formula  space group  system  theory  result
LaNiGe2Sn  I4mm  same cell size and shape as LaPtGe2Sn  PET-OMat-S (machine-learned potential)  lowest optical phonon at the zone centre (negative if imaginary) 65.50 cm⁻¹
Sr2HgF6  Immm  -  DFT (r2SCAN)  density 5.822 g/cm³; mean distance to the nearest neighbour 2.443 Å; lattice constant a 4.045 Å; lattice constant b 5.709 Å; lattice constant c 12.10 Å; mean distance from Sr to its 8 nearest neighbours 2.492 Å
Pb3SnSTe3  Pmm2  -  DFT (r2SCAN)  volume 32.9 Å³/atom
Ca2Rh3Pd  R-3m  on the lattice of Ca2Rh3Ni  DFT (r2SCAN)  density of states within about 0.2 eV of the Fermi level 0.664 states/eV per atom